Computed values

| crystal | case | theory | remark | site-projected s spin magnetisation (PAW sphere) [electrons] | p contribution to the atom's net spin in its projector augmented-wave (PAW) sphere [electrons] | l = 2 spin population in the atom's PAW augmentation sphere [electrons] |
|---|---|---|---|---|---|---|
| amorphous InGaZnO4 | In atom (neighbours O at 2.01, 2.03, 2.12 and 2.12 Å; nearest metal In at 3.02 Å; 2.21 Å from the defect) at an O vacancy (charge +1; the missing O was bonded to 2 In and 1 Ga; nearest metals In at 2.1 Å, In at 2.2 Å, Ga at 3.0 Å, In at 3.2 Å and Ga at 3.5 Å) | HSE06 on r2SCAN geometries | a learned potential made the glass; it may ionize in a larger cell; this form is never the stable one in HSE06 | 0.017 | 0.010 | 0.007 |